Co2O6ScSn (R3, #146)
functional: r2SCAN+U
mean atoms-in-molecules (AIM) basin volume for Co: 8.4 Å3
mean atoms-in-molecules (AIM) basin volume for Sc: 8.5 Å3
mean atoms-in-molecules (AIM) basin volume for Sn: 9.9 Å3
mean atoms-in-molecules (AIM) basin volume for O: 12.0 Å3